Calculated properties

- CdN2Zr (I41/amd, no. 141), +1% axial strain in the [001] direction: DFT-HSE06 calculated band gap 1.48 eV
- NpCuSbO (P4/nmm): MACE-MPA-0 (machine-learned potential) lowest optical phonon at the zone centre (negative if imaginary) 58.12 cm⁻¹
- A15 trichromium silicide, (001) biaxial strain, ε = +2%: DFT-r2SCAN density 6.641 g/cm³, mean distance to the nearest neighbour 2.314 Å, shortest distance from Cr to its first shell of neighbours 2.212 Å, longest distance from Cr to its first shell of neighbours 2.780 Å, strain normal to the (001) plane -1.104 %; vs experiment: unstrained Cr3Si (Pm-3n): density 6.46 g/cm³ (X-ray density)
- 1T-VS2 (P-3m1): r2SCAN+D3(BJ) density of states within about 0.2 eV of the Fermi level 0.729 states/eV per atom, mean Fermi velocity 3.105 10⁵ m/s
- Ni5Pd5V2 (Pmmm, no. 47), cell parameters taken from Nb2Ni5Pd5: DFT-r2SCAN (remark: doubtful) reflectance at 589 nm 70.29 %, refractive index at 589 nm 2.886, extinction coefficient at 589 nm 4.874, refractive index at 193 nm 0.885, extinction coefficient at 193 nm 1.902
- F6RhTl2 (Fm-3m, no. 225), -3% axial strain in the [110] direction: DFT-HSE06 (remark: doubtful: the cells may differ in a second way, such as a distortion that only some of them made, so their differences needn't come from the stated change) calculated band gap 1.41 eV
- ordered Mg0.2Hg0.8S0.4Se0.6 (Imm2, no. 44): PET-MAD-S 1.6 (machine-learned potential) volume 27.6 Å³/atom
- Au3NaTe4Zr (P-42m, no. 111), (100) biaxial strain, ε = -1.2%: DFT-HSE06 lattice constant c 7.021 Å, density 7.387 g/cm³, mean distance to the nearest neighbour 2.783 Å, shortest distance from Zr to its first shell of neighbours 2.811 Å, longest distance from Zr to its first shell of neighbours 3.157 Å, strain normal to the (100) plane 1.188 %
- Ir4Li3MgZn4 (Cm, no. 8): DFT-HSE06 calculated band gap 0.00 eV
- La2NiPdSn2 (P-6m2, no. 187): DFT-HSE06 volume 24.4 Å³/atom
- N3Zr4 (R3m, no. 160), (0001) biaxial strain, ε = -0.8%: DFT-PBEsol energy relative to the unstrained cell 2.215 meV/atom, mean in-plane stress, positive in tension -3.426 GPa
- C2CrN2Ti3 (P3m1, no. 156): DFT-PBEsol calculated band gap 0.00 eV
- L21 Fe2GeTi: DFT-HSE06 calculated smallest direct gap 1.795 eV
- HgLi2S2SnTe2 (C2, no. 5): DFT-HSE06 calculated smallest direct gap 1.890 eV
- C2HBr5 (Pnma, no. 62), 1.5 GPa: optB88-vdW volume 23.0 Å³/atom
- AlAu5 (Pmmn, no. 59): DFT-r2SCAN (remark: doubtful) density of states within about 0.4 eV of the Fermi level 0.253 states/eV per atom